First-principles data

| Formula | Space group | Theory | Result |
|---|---|---|---|
| hexagonal K₂PtPb | P6₃/mmc, hexagonal | r²SCAN+rVV10 | formation energy -0.18 eV/atom |
| SrHBr | P4/nmm | r²SCAN+U ΔSCF, scaled to measurement | lowest Eu²⁺ 4f–5d absorption energy 2.93 eV; Eem(Eu²⁺, 5d→4f) 2.33 eV |